{"formula": "orthorhombic GaGeIr2", "sg": "Pmc2_1", "case": "m/n superlattice, m = 1, n = 1", "xc": "LAK", "density of electronic states g(E) within roughly 0.4 eV on either side of the Fermi level [states/eV per atom]": 0.269}
{"formula": "tetragonal PdTaV", "sg": "P4mm", "case": "m/n superlattice, m = 1, n = 1", "xc": "PET-OMat-S (machine-learned potential)", "compression modulus [GPa]": 180}
{"formula": "tetragonal ordered Ta0.25Nb0.75Co", "sg": "I4mm", "xc": "r²SCAN", "volume per atom [A^3/atom]": 14}
{"formula": "Ca2SiGeO6", "sg": "Fm-3m", "case": "1 + 1 superlattice", "xc": "HSE", "computed bandgap [eV]": 4.1}
{"formula": "L11 CuPt", "sg": "R-3m", "xc": "RPA@r²SCAN", "E_form [eV/atom]": -0.2}
{"formula": "tetragonal Cu6InSn", "sg": "P4/nmm", "case": "m/n superlattice, m = 2, n = 2", "xc": "DFT-LDA", "computed bandgap [eV]": 0.0}
{"formula": "Mg2Au4AlGa", "sg": "P-3m1", "case": "1 + 1 superlattice", "xc": "r²SCAN", "density of electronic states g(E) within roughly 0.4 eV on either side of the Fermi level [states/eV per atom]": 0.209}
{"formula": "tetragonal CoFe2Ni4W", "sg": "P4/mmm", "case": "m/n superlattice, m = 1, n = 1", "xc": "GGA-PBEsol", "volume per atom [A^3/atom]": 11}